Computed values

Mo(acac)3 adsorbed on Mo(110) precovered with 6.8 NH per nm², 1.75 nm² cell, acac: acetylacetonate | rev-vdW-DF2 | q_ads (Bader) -2.87 e | ΔΦ (after minus before adsorption) -0.22 eV | highest-frequency harmonic mode of the adsorbate 3088 cm-1